1. SnTeSe4 (No. 12): r2SCAN+D3(BJ) conduction-band effective mass 0.31 m0
2. SiGeS4 (No. 4): rVV10 conduction-band effective mass 0.90 m0
3. LaY2Rh3C6 (No. 5): SevenNet-l3i5 (machine-learned potential) polycrystalline shear wave velocity 2.747 km s⁻¹, elastic Debye temperature θD 379.4 K
4. SrHfO3 (Cmcm), -2% biaxial strain in the (001) plane: PBEsol (remark: without LO-TO splitting) highest phonon wavenumber at q = 0 (without LO–TO splitting) 830 cm⁻¹
5. CaPdCuGa2 (No. 119): HSE06 calculated E_gap 0.0 eV
6. MnCo2Ga3 (No. 123), biaxial ε∥ = -2.4%, (110) plane: r2SCAN (remark: without LO-TO splitting) highest phonon wavenumber at q = 0 (without LO–TO splitting) 269 cm⁻¹
7. Ga2NAs (P-4m2): r2SCAN average volume per atom 16 Å^3/atom
8. Mo2AuC (No. 160): HSE12s calculated E_gap 0.0 eV
9. MgZn3SSe3 (Cm): PET-OMat-S (machine-learned potential) formation energy -0.9 eV/atom
10. In2AlGaTe4 (I-42m): r2SCAN a 8.576 Å, lattice parameter c 6.769 Å, volumetric mass density 5.582 g/cc, ⟨dNN⟩ 2.830 Å
11. MgSn2HgSe4 (No. 10): PBEsol average volume per atom 24 Å^3/atom
12. ZnTlAlS4 (I-4): r2SCAN (remark: doubtful) reciprocal of the direction-averaged inverse hole effective mass 0.481 m0